Calculated properties

1. reaction Ti(N(CH3)2)2(NH2)Cl* → Ti(N(CH3)2)2(NH2)* + Cl* on N/Ti-terminated TiN(100): harmonic transition-state theory on RPBE//rev-vdW-DF2 log10 of the forward rate constant in s⁻¹ at 200 °C 8.9, log10 of the forward rate constant in s⁻¹ at 300 °C 10.1, log10 of the forward rate constant in s⁻¹ at 400 °C 10.9